Calculated properties

Compound	Space group	Functional	Volume [Å³/atom]
ZrBaN2	P4/nmm	PBE	18.4